According to r2SCAN+rVV10, Ni2Se2BrCl [#25] has an abs(C_Q) for Cl of 28.3 MHz and a maximum chlorine nuclear quadrupole resonance (NQR) frequency of 14.1 MHz.

At the r2SCAN level, Mn3ZnC2 [#194] shows a magnetic moment of 1.20 Bohr magnetons per atom.

At the r2SCAN level, ScNi4Si [#65] (remark: metallic, and in good metals electrons carry most of the heat) shows an electronic part of the thermal conductivity at room temperature derived from the electrical resistivity via the W–F law of 48 W/m·K, a B/G ratio of 2.13, a longitudinal wave speed c_L of 6.62 km s⁻¹, a S-wave velocity V_S of 3.56 km s⁻¹, an average speed of sound of 3.97 km s⁻¹, a θ_D of 510 K and a minimal lattice thermal conductivity (k_min) of 1.4 W/m·K.

According to r2SCAN+rVV10, Y2Te2Se [Ibam] has a nearest-neighbour Y–Se distance of 2.82 Å and a nearest-neighbour Y–Te distance of 3.03 Å.

According to r2SCAN+U, BiVSbO6 [C2/c] has a magnitude of the V spin magnetic moment with spin-orbit coupling of 0.81 μ_B and a net spin magnetic moment including spin–orbit interaction of 1.00 μB per formula unit.

At the r2SCAN+rVV10 level, Li3GdI2Br4 [#5] shows a magnetic moment of 0.70 Bohr magnetons per atom.

According to r2SCAN, Zr2AgGa2 [#127] has a g(E_F) of 0.53 per eV per atom.

At the r2SCAN level, Zr3AuZn8 [#160] shows a worst-axis resistivity scaling figure of merit ρ_0 × λ of 41.9 ×10⁻¹⁶ Ω m² and a degree of spin polarization of the current of -45 %.

According to r2SCAN, LiZnVO4 [#74] has a distance to the convex hull of 20 meV atom⁻¹, a cohesive energy per atom of 5.03 eV atom⁻¹ and a density of 4.42 g cm⁻³. When LiZnVO4 (spinel, Fd-3m) is measured, the density is 4.34 g/cm³ (high-pressure spinel form, X-ray density).

According to r2SCAN+rVV10, BaAgTaS4 [P21/m] has a n(Ag 4d) per atom summed over filled states of 9.8, an occupied Ag 4d band center relative to the valence band maximum of -3.00 eV, a n(Ba 5p) per atom summed over filled states of 6.0, an occupied Ba 5p band center relative to the valence band maximum of -12.56 eV, a n(Ta 5d) per atom summed over filled states of 3.7 and a n(S 3p) per atom summed over filled states of 4.8.

At the r2SCAN level, Mg3AgZn8 [P3m1] shows a g(E_F) of 0.25 per eV per atom.

According to r2SCAN, Mn12Fe17 [#217] has a magnetic moment of 1.58 Bohr magnetons per atom.